Pb₄SnS₂Se₃ (11-20) surface (R-3m), 8.5 Å film
functional: r²SCAN
calculated min. direct gap: 1.208 eV

TiMo2S3Se3 (Cm), sheet, 2 layers
functional: LDA
calculated min. direct gap: 0.372 eV

Hf₃TiS₅Se₃ (Cm), sheet, 1 layer
functional: HSEsol
calculated min. direct gap: 1.207 eV

In₂GaPSb₂ (11-20) surface (P3m1), 6.5 Å film
functional: HSE06
calculated min. direct gap: 1.073 eV

YScIn₂N₄ (010) surface (P2₁/m), 5.0 Å film
functional: HSE06
calculated min. direct gap: 1.749 eV

La₂PdO₂ (I4/mmm)
functional: HSE06
calculated min. direct gap: 0.539 eV

Na₂TaVSe₄ (P-6m2)
functional: HSE06
remark: doubtful: the gap is so narrow that the bands may be crossed or inverted
calculated min. direct gap: 0.020 eV

BaSrMgAs₂ (100) surface (Cmc2₁), 9.0 Å film
functional: HSE06
calculated min. direct gap: 1.111 eV

SbGaS2Te (Cc), (010) surface, 13.9 Å film
functional: HISS
calculated min. direct gap: 1.884 eV

B₃NPAs (010) surface (Cm), 8.9 Å film
functional: SG4
calculated min. direct gap: 1.224 eV

LaInOSe2 (P4/nmm), (101) surface, 7.8 Å film
functional: HSE06
calculated min. direct gap: 2.336 eV

Zr₂SSe₂Te (Cm), sheet, 2 layers
functional: HSE06+D3(BJ)
calculated min. direct gap: 0.562 eV